single B adatom on the Pd(111) surface by PBEsol → shortest distance to an Pd atom at the most stable adsorption site 1.92 Å, elevation above the unadsorbed surface's outermost atom at the energetically lowest site 1.00 Å, Bader charge at the lowest-energy site 0.62 e, abs(m_s) of the adatom from Hirshfeld partitioning, lowest-energy adsorption site 0.00 μ_B, energy cost of moving from the fcc to the hcp hollow -0.067 eV